marcasite FeS2
functional: r2SCAN meta-GGA
Debye temperature from elastic wave velocities: 723.4 K
experiment: FeS2 (phase not stated): Debye temperature 645 K (calorimetric, low-temperature limit)